First-principles data

[HSE06] stannite-type Cu2HgSnTe4, Cr_Sn, 1-in-4 replacement (remark: doubtful: the moment doesn't fit the electron count, so bands are partly filled on this k-mesh): calculated energy of the lowest unoccupied state relative to the highest occupied state = 0.000 eV, total spin magnetic moment of the cell = 2.25 μ_B, maximum site-projected spin moment = 3.510 μ_B
[PBEsol+DMFT] Sr4Ti2MoRuO12 (space group I4/mmm): long-time d-shell moment in the paramagnet (maximum over sites) = 0.064 μ_B, largest unscreened (instantaneous) d-shell local moment = 1.567 μ_B
[LDA] Mg2Cd3S5 (space group R3m), neutral S vacancy (site 5 of 5), 30-atom cell: calculated widest gap in the density of states around E_F = 1.319 eV, calculated energy of the lowest unoccupied state relative to the highest occupied state = 1.319 eV
[r2SCAN+SOC] BaAu3Ge (space group I4mm), (100) surface, 4.7 Å film: calculated band gap = 0.00 eV
[HSE06] Pd4Hg3 (space group Immm): density of states within about 0.4 eV of the Fermi energy = 0.264 states/eV per atom
[HSE06] ordered Rb0.5K0.5BiO2 (100) surface (space group C2), 9.8 Å thick film: ionisation energy = 5.70 eV
[HISS] ScCuOS (space group P4/nmm), (100) surface, 3.6 Å film: ionisation energy = 5.55 eV
[BEEF-vdW] Co2AgSn4 (0001) surface (space group R-3m), 9.0 Å thick film (remark: doubtful): density of states within about 0.2 eV of the Fermi energy = 0.665 states/eV per atom
[r²SCAN] Cs2NaErF6 (space group I4/mmm) (remark: not the ground state): maximum site-projected spin moment = 2.919 μ_B
[r2SCAN+SOC] Ba2LaAg6 (10-10) surface (space group P6/mmm), 7.2 Å thick film (remark: doubtful: it includes the strain energy of another functional's geometry): γ_surf = 0.71 J/m2
[PET-OMat-S (machine-learned potential)] RuPtNi2 (space group P4/mmm): E_form = 0.02 eV/atom
[GGA-PBEsol] SrScCuTe3 (010) surface (space group P21/m), 6.3 Å thick film: ionisation energy = 4.25 eV
[GGA-PBEsol] MgScCu2Ga2 (11-20) surface (space group P-3m1), 10.6 Å thick film: density of states within about 0.2 eV of the Fermi energy = 0.489 states/eV per atom
[r²SCAN] YAu2GaAl (space group P4/nmm), neutral Ga vacancy, 30-atom cell: average outward relaxation of the first-neighbor shell around the defect = -0.178 Å, greatest distance moved by any host atom = 0.189 Å
[HSE06] YbHgSn (11-20) surface (space group P63mc), 7.2 Å thick film (remark: doubtful): calculated band gap = 0.21 eV
[rev-vdW-DF2] BaN6 (010) surface (space group P21/m), 10.8 Å thick film: electron affinity (EA) = 1.69 eV